Calculated properties

When trigonal Mo<sub>3</sub>S<sub>2</sub>Se<sub>4</sub> (space group P-3m1) is calculated with HSE06, the electronic DOS in a window of about ±0.2 eV centered on the Fermi energy is 0.313 states/eV per atom. When tetragonal Pt<sub>5</sub>Au (space group P4/mmm) is calculated with PBEsol, the electronic DOS in a window of about ±0.2 eV centered on the Fermi energy is 1.489 states/eV per atom. When trigonal ordered Si<sub>0.5</sub>Sn<sub>0.5</sub> (space group P3m1) (+2.4% (10-10) biaxial strain, out-of-plane dimension fixed) is calculated with vdW-DF-cx, the electronic DOS in a window of about ±0.2 eV centered on the Fermi energy is 0.189 states/eV per atom. When RuPd2NiGe2 (space group P-4m2) (+1.5% uniaxial strain along [001]) is calculated with PBEsol, the electronic DOS in a window of about ±0.2 eV centered on the Fermi energy is 0.789 states/eV per atom, the E<sub>strain</sub> is 1.603 meV per atom and the uniaxial normal stress (compression negative) is 2.418 GPa.